Calculated properties

1. ordered Hf0.5Zr0.5P (space group No. 186): r2SCAN resistivity times mean free path along worst axis 39.6 ×10⁻¹⁶ Ω m²
2. CaZn3(CO3)4 (space group No. 155): r2SCAN with spin–orbit coupling valence spin splitting 0.00 meV, conduction spin splitting 0.00 meV
3. Ti3V2P3 (space group No. 193): r2SCAN resistivity times mean free path along worst axis 25.9 ×10⁻¹⁶ Ω m²
4. ordered FeSb1.5As0.5 (space group No. 6): r2SCAN mean Bader basin volume (Fe) 12.8 Å³, mean Bader basin volume (Sb) 24.1 Å³, mean Bader basin volume (As) 21.3 Å³
5. TiNb3O6 (space group No. 148): r2SCAN+U hole mass (in the ab plane) 2.2 m_e, hole mass (along c) 11 m_e
6. Zr2TiSi2 (space group No. 127): r2SCAN resistivity times mean free path along worst axis 40.2 ×10⁻¹⁶ Ω m²
7. LaSbS3 (space group No. 62): r2SCAN nearest neighbours (Sb–S) 2.42 Å, nearest neighbours (La–S) 2.96 Å
8. Zr2PdGa8 (space group No. 123): r2SCAN shear modulus 41.1 GPa, Young's modulus 109 GPa, Poisson ratio 0.33, density 7.45 g/cm³, hydrostatic bulk modulus 106 GPa, universal anisotropy index 0.10
9. Y3Cu2Ge3 (space group Cmcm): r2SCAN field gradient Vzz (Cu) 1.00 ×10²¹ V/m², field gradient's asymmetry (Cu) 0.48, quadrupole coupling size (Cu) 5.30 MHz, highest NQR line (Cu) 2.75 MHz
10. LaPt2GeSb (space group P21/m): r2SCAN formation energy -1.04 eV/atom
11. NaRhSe2 (space group No. 164): r2SCAN electron mass (in the ab plane) 0.30 m_e, electron mass (along c) 0.45 m_e
12. Tl4CoBr6 (space group No. 9): r2SCAN+U+rVV10 electrons per atom (filled shells, Tl 6s) 1.9, band centre from the valence band top (filled shells, Tl 6s) -3.60 eV, electrons per atom (filled shells, Tl 6p) 0.8, electrons per atom (filled shells, Co 3d) 7.3, band centre from the valence band top (filled shells, Co 3d) -3.70 eV, electrons per atom (filled shells, Br 4p) 5.4